| formula | case | functional | remark | ¹⁷O quadrupole coupling constant (C_Q) [MHz] | quadrupolar asymmetry parameter ηQ |
|---|---|---|---|---|---|
| InGaZnO4 (amorphous, low density, 5.53 g/cm³) | O atom (bonded to 1 In and 2 Ga at 1.81 to 2.14 Å), quenched sample no. 1, free of defects | r²SCAN | such values missed their lab check; a learned potential made the glass | 4.49 | 0.43 |